Computed values

- dried amorphous SiO2, with strained, exposed Si and 1.4 free OH per nm², reaction O-H* + GeCl4 → O-GeCl3* + HCl, 1.45 nm² cell, gas at 10 Pa: transition-state theory on r2SCAN+rVV10 (remark: this method missed its lab check on sticking probabilities; one patch of a glass that a learned potential made; the slab has a lower form) Arrhenius activation energy of the reaction from the adsorbed state (250 °C) 0.98 eV, log10 of the prefactor of the reaction from the adsorbed state in s⁻¹ (250 °C) 11.6, log10 of the rate constant of the reaction from the adsorbed state in s⁻¹ (250 °C) 2.1, log10 of the reverse rate constant in s⁻¹ (250 °C) 3.1, log10 of the reaction probability per collision (250 °C) -9.5